Computed values

RPBE gives the fcc Rh(111)/Rh(111) interface with 7.1 × 10¹⁴ B atoms/cm² between the two sides (listed from the bottom up, close-packed rows parallel, the two leads twinned) (remark: the same calculation in r2SCAN missed its lab check; an idealized interface) a W_sep (weakest cleavage plane) of 3.27 J/m2.